Calculated properties

The C(Si)-Al(Si) associate in 3C-silicon carbide (F4̄3m) (3C polytype, charge -1, Cs symmetry, local vibrational mode: the 4th highest of 4, mostly of atoms other than the defect's C, in a phonon gap) was studied in r2SCAN (remark: its lab check passed, but had no case like this), where its harmonic isotope shift ν(¹³C) − ν(¹²C) for substitution of the defect C atom equals -2.1 1/cm.